[GGA-PBEsol] Si on an Al site at the Σ9 (221)[11̄0] symmetric tilt grain boundary of CsCl-structured RuAl, one solute atom per 0.80 nm² (remark: not checked against measurements): E_seg at the most stable segregation site, relative to a substitutional site in bulk RuAl (negative if bound) = -0.30 eV